Simulation summary

hexagonal Ba1 Ni2 Si1 in P6_3/mmc by r²SCAN → single-crystal elastic constant C33 126.0 GPa, single-crystal elastic constant C44 12.39 GPa, ν (Hill average) 0.333, isotropic aggregate V_P 4.520 km s⁻¹, transverse wave speed c_T in a polycrystalline solid 2.263 km s⁻¹, Debye temperature from elastic constants 279.7 K
trigonal Al1 Sb1 Se2 Te1 in P3m1 by rev-vdW-DF2 → single-crystal elastic constant C33 53.46 GPa, single-crystal elastic constant C44 11.83 GPa, ν (Hill average) 0.285
rhombohedral Al3 C4 Mo1 in R-3m, on the lattice of Ti3MoC4 by PBEsol → single-crystal elastic constant C33 386.2 GPa, single-crystal elastic constant C44 76.04 GPa, ν (Hill average) 0.300, isotropic aggregate V_P 8.364 km s⁻¹, transverse wave speed c_T in a polycrystalline solid 4.470 km s⁻¹, Debye temperature from elastic constants 691.5 K
Föppl-structure dilithium peroxide by PBEsol+D3(BJ) → single-crystal elastic constant C33 187.1 GPa, single-crystal elastic constant C44 45.91 GPa, ν (Hill average) 0.218, isotropic aggregate V_P 8.248 km s⁻¹, transverse wave speed c_T in a polycrystalline solid 4.953 km s⁻¹, Debye temperature from elastic constants 817.3 K
tetragonal Cs1 Na2 Sb1 Se4 in I-42m by PBEsol → single-crystal elastic constant C33 20.64 GPa, single-crystal elastic constant C44 5.79 GPa, ν (Hill average) 0.323, isotropic aggregate V_P 2.693 km s⁻¹, transverse wave speed c_T in a polycrystalline solid 1.377 km s⁻¹, Debye temperature from elastic constants 143.3 K
hexagonal Cu1 Pb1 Sc1 in P6_3mc by PBEsol → single-crystal elastic constant C33 123.3 GPa, single-crystal elastic constant C44 58.98 GPa, ν (Hill average) 0.251, isotropic aggregate V_P 4.147 km s⁻¹, transverse wave speed c_T in a polycrystalline solid 2.391 km s⁻¹, Debye temperature from elastic constants 293.7 K
tetragonal Ca2 Co1 N1 Pt1 in P4/mmm by PBEsol → single-crystal elastic constant C33 367.6 GPa, single-crystal elastic constant C44 36.61 GPa, ν (Hill average) 0.292, isotropic aggregate V_P 4.850 km s⁻¹, transverse wave speed c_T in a polycrystalline solid 2.628 km s⁻¹, Debye temperature from elastic constants 341.0 K
hexagonal As1 Li6 P1 in P-6m2 by PBEsol → single-crystal elastic constant C33 100.6 GPa, single-crystal elastic constant C44 22.94 GPa, ν (Hill average) 0.167, isotropic aggregate V_P 6.347 km s⁻¹, transverse wave speed c_T in a polycrystalline solid 4.013 km s⁻¹, Debye temperature from elastic constants 532.4 K